WP2 (space group Cmc21) (+3.6% shear strain between [100] and [001]) was studied in r2SCAN meta-GGA, where its mean NN distance equals 2.255 Å, its shortest P nearest-neighbour distance equals 2.152 Å and its d_max from P to its first coordination shell equals 2.152 Å. WGaInO6 (space group P-31c, no. 163) (uniaxially strained by -1.5% along [0001], zero transverse strain) was studied in HSE06 hybrid DFT, where its mean NN distance equals 1.948 Å, its shortest W nearest-neighbour distance equals 1.912 Å and its d_max from W to its first coordination shell equals 1.912 Å. CdBaSb2 (space group P4/nmm, no. 129) (at the lattice parameters of BaZnSb2) was studied in r2SCAN meta-GGA, where its mean NN distance equals 3.115 Å and its average nearest-neighbor distance at the 4-coordinate Cd site equals 2.903 Å. Within rev-vdW-DF2, Ge4SSe2Te (space group Pm) (+3% shear strain between [010] and [100]) is found to have a mean NN distance of 2.554 Å, a shortest S nearest-neighbour distance of 2.421 Å and a d_max from S to its first coordination shell of 2.537 Å.